NbMnP (space group Pnma) was studied in r2SCAN meta-GGA, where its formation energy equals -0.86 eV/atom. Within HSE06 hybrid DFT, Cu$_2$In$_2$Te$_3$S (space group C2, No. 5) is found to have a calculated minimum direct energy gap of 0.95 eV and a calculated E$_g$^SOC of 0.77 eV. A dilute Y solute in C49 HfSi2 (space group Cmcm) was studied in r2SCAN meta-GGA, where its solution energy of Y equals -1.46 eV, its Y dissolution enthalpy under solute-saturated conditions equals 0.47 eV and its misfit volume of Y equals 8.8 Å3. Within r2SCAN meta-GGA, PdSnSe (space group P2$_1$3, No. 198) is found to have a shear modulus of 43 GPa and an elastic modulus of 111 GPa. Within r2SCAN meta-GGA, Cd$_4$SeS$_3$ (space group Pmn2$_1$, No. 31) is found to have a r2SCAN electronic dielectric constant of 5.63. Within r2SCAN meta-GGA, LaMg$_6$Ga$_2$ (space group P4/mmm, No. 123) is found to have a shear modulus of 34 GPa and an elastic modulus of 84 GPa. Within an optimally tuned hybrid (PBE-based), Al$_2$TeSe$_2$ (space group I4$_1$md, No. 109) is found to have an optimally tuned α$_{SR}$ of 41.3 % and a spread of the Wannier function used for tuning of 2.90 Å². Li$_2$SiS$_3$ (space group Cmc2$_1$, No. 36) was studied in HSE06 hybrid DFT, where its calculated band-gap energy equals 4.14 eV. the L21 Ni$_2$VGa(111) surface (no spin) was studied in r2SCAN meta-GGA, where its work function φ equals 4.84 eV. Within r2SCANh, BaAg$_8$Cd$_3$Zn$_{12}$Ga$_8$S$_{32}$ (space group P1, No. 1) is found to have a magnetic moment per atom of 0.00 Bohr magnetons per atom. BaCO$_3$ (space group R3m, No. 160) was studied in G0W0 with spin-orbit coupling, where its calculated band-gap energy equals 7.73 eV. Within derived from a search for surface states (r2SCAN), MgHfN$_2$ (space group I4$_1$/amd, No. 141) (remark: may differ on a face or cut of like energy) is found to have a semi-local surface gap normalised to the bulk value, E$_g$,surf/E$_g$,bulk of 82 %. the orthorhombic Al$_2$Mo$_3$O$_{12}$(100) surface was studied in the study of adsorption in HSE06 (starting from r2SCAN's structures), where its E$_{ads}$ of OH (HSE06) equals 2.37 eV. The (201) surface of SrRh3P2 (space group C2/m) was studied in GGA-PBEsol, where its work function φ equals 2.33 eV. Within r2SCAN+rVV10, the KGaSb$_4$(102) surface (space group Pnma, No. 62) (remark: perhaps lowered by a distortion) is found to have a surface energy σ of 0.57 J/m². In$_6$TeO$_{12}$ (space group R$\bar{3}$, No. 148) was studied in HSE06 hybrid DFT, where its calculated band-gap energy equals 2.87 eV. CuNi3O6 (space group R3) was studied in r2SCAN meta-GGA, where its atomic volume equals 9.0 Å³ per atom. MgHgSn$_2$As$_4$ (space group I$\bar{4}$, No. 82) was studied in derived from HSE06, and from the study of doping limits (r2SCAN+rVV10, against HSE06's band edges), where its energy difference between the n-type and p-type doping limits equals 0.78 eV. Within GGA-PBEsol, Hf4GaAlC2 (space group P-6m2) is found to have a magnetic moment per atom of 0.00 Bohr magnetons per atom. Within r2SCAN meta-GGA, the RuZn$_8$Si$_7$Sb$_{16}$(103) surface (space group I$\bar{4}$, No. 82) (remark: may be polar) is found to have a surface energy σ of 0.66 J/m². the C36 Laves phase MgNi$_2$(0001) surface was studied in r2SCAN meta-GGA, where its surface energy σ equals 1.88 J/m². Within r2SCAN meta-GGA, the CdZn$_2$O$_3$(010) surface (space group Cc, No. 9) is found to have a VBM depth below vacuum of 5.69 eV. NiMo$_2$S$_4$ (space group P$\bar{3}$m1, No. 164) was studied in r2SCAN+rVV10, where its atomic volume equals 15.7 Å³ per atom. Within r2SCAN meta-GGA, Gd$_4$PdO$_7$ (space group P$\bar{1}$, No. 2) (remark: the magnetic order is undecided) is found to have a magnetic moment per atom of 0.58 Bohr magnetons per atom.